DFT results

crystal; symmetry; case; functional; result
β-GaAlO3; -; -; AM05; mean electron effective mass 0.31 m_e
GeSi2N4; Pm; -; MS2; hole mass (harmonic mean over directions) 1.237 m_e
Mg3Ti2O7; Cmc21; -; rigid-ion Morse (force field); volume 10.3 Å³/atom
BiSbS3; -; sheet, +0.8% biaxial strain in its plane; BLYP; electron affinity 4.84 eV
AuAlSe2; P3m1; -; PET-MAD-S 1.6 (machine-learned potential); formation energy -0.41 eV/atom
MgYAuPb; F-43m; -1% biaxial strain in the (001) plane; SevenNet-0 (machine-learned potential); "energy relative to the unstrained cell 0.124 meV/atom; mean in-plane stress, positive in tension -0.068 GPa"
Rb2AgInF6; Fm-3m; -; r2SCAN; theoretical smallest direct gap 2.281 eV
RbMoRuAs2; I-4m2; +1.6% uniaxial strain along [110]; PBEsol; density of states within about 0.2 eV of the Fermi level 0.618 states/eV per atom